DFT results

Within r2SCAN+rVV10//rev-vdW-DF2, adsorbed NH3 on Me-amd-precovered (1.9 nm⁻²) Ru(0001) (1.59 nm² cell, Me-amd: N,N'-dimethylacetamidinate) (remark: the same calculation in rev-vdW-DF2 missed its lab check on clean surfaces; the clean surface's cell may differ in width) is found to have a change in adsorption energy from the clean surface (positive if weaker) of 0.27 eV.

IrCp(CO)2 adsorbed on Ir(111) precovered with 7.4 O per nm² (1.61 nm² cell) was studied in optB88-vdW//rev-vdW-DF2 (remark: the same calculation in rev-vdW-DF2 missed its lab check on clean surfaces; an adsorbate's ring lies on the surface, and has nearly left its metal; it binds differently on the clean surface), where its change in adsorption energy from the clean surface (positive if weaker) equals 1.16 eV.